Calculated properties

C₂P₂O₆Te₂ in No. 15, at 6 gigapascals by optB88-vdW => theoretical smallest direct gap 1.748 eV
ordered Sc₀.₆In₀.₂Al₀.₂N in No. 160, ε_biax = +1.5% in the (101̄0) plane by PET-MAD-S 1.6 (machine-learned potential) => energy relative to the unstrained cell 6.650 meV/atom, mean in-plane stress, positive in tension 6.278 GPa
In4Al2N3As3 in P3m1 by DFT (PBEsol) => density of states within about 0.4 eV of the Fermi level 0.149 states/eV per atom
α-quartz SiO₂ in No. 154 by DFT (PBEsol) => formation energy -2.85 eV/atom [observed: formation enthalpy = -910.9 kJ/mol, or -3.147 eV/atom (low quartz (α-quartz), 298 K)]
LuCuP₂Se₆ in No. 163 by rev-vdW-DF2 => electron effective mass 0.87 m_e
LaInS2 in R-3m, at 0.5 GPa by MS2 => theoretical band gap 1.70 eV
Ge₂Pb₃ZnO₆ in No. 99 by rVV10 => volume 17.7 Å³/atom
In3GaV4O16 in C2 by WC => theoretical band gap 1.69 eV
NiAgGa₄ in No. 123 by SevenNet-l3i5 (machine-learned potential) (remark: doubtful: it relaxed to a cell whose proportions differ from the given one's by over 8%) => bulk modulus 71 GPa
Y3InS6 in Cmc21, -1.5% uniaxial strain along [100] by DFT (PBEsol) => theoretical band gap 1.74 eV
Sr₄OSe₃ in No. 123 by r2SCAN meta-GGA => theoretical band gap 2.14 eV
H₄MnNBr₃ in No. 173 by DFT (PBEsol) (remark: not the ground state) => volume 17.4 Å³/atom
C₃H₃N₇O₃ in No. 2, ε_biax = +1.6% in the (100) plane by r2SCAN+D3(BJ) => hole mass (harmonic mean over directions) 4.293 m_e, energy relative to the unstrained cell 0.430 meV/atom, mean in-plane stress, positive in tension 0.388 GPa
MgLa2Zn3Al4 in P-4m2 by HSE06 hybrid DFT => elastic constant C33 107.6 GPa, elastic constant C44 61.93 GPa, Poisson's ratio (Hill average) 0.212, longitudinal speed of sound in a polycrystal 5.254 km/s, transverse speed of sound in a polycrystal 3.176 km/s, elastic Debye temperature 378.7 K
Bi₂FeAlO₆ in No. 123 by DFT (PBEsol) (remark: doubtful) => formation energy -1.57 eV/atom
BaCa₂Cu₂Si₂ in No. 166 by r2SCAN meta-GGA => formation energy -0.37 eV/atom